DFT results

monoclinic La₂TlIO₈ in C2/m, no. 12 by r²SCAN -> average Bader charge of Tl 1.54 e, average Bader charge of La 2.24 e, average Bader charge of I 3.65 e, average Bader charge of O -1.21 e